DFT results

BiSb3S6 in R3m by LDA (remark: without LO-TO splitting) => highest-frequency Γ mode without LO–TO splitting 284 cm⁻¹
YSc3AlN5 in R3m by PET-OMat-S (machine-learned potential) (remark: without LO-TO splitting) => highest-frequency Γ mode without LO–TO splitting 647 cm⁻¹